We ran PBE on the (11-20) surface of PbSnSb2 [P-6m2] (5.1 Å film) (remark: doubtful) and found that its near-Fermi-level density of states (DOS, window half-width ≈ 0.2 eV) is 0.684 states/eV per atom.

When the (10$\bar{1}$0) face of Sc$_2$VN$_3$ [#164] (10.5 Å thick film) is calculated with PBE, the near-Fermi-level density of states (DOS, window half-width ≈ 0.2 eV) is 0.398 states/eV per atom.

We ran PBEsol on Zn$_2$Al$_3$ [#71] and found that its near-Fermi-level density of states (DOS, window half-width ≈ 0.2 eV) is 0.353 states/eV per atom.

When Sc$_3$CoC$_4$ [#71] is calculated with PBEsol, the near-Fermi-level density of states (DOS, window half-width ≈ 0.2 eV) is 0.381 states/eV per atom.